compound & case & functional & remark & maximum total EI cross section [Å²] & peak position of the electron-impact ionization cross section [eV] \\
\hline
gaseous Al(CH2tBu)Cl2 & name: dichloro(neopentyl)aluminium & binary-encounter-Bethe (BEB) theory on Hartree-Fock orbitals with an ωB97M-V threshold & not checked against measurements & 21.4 & 72 \\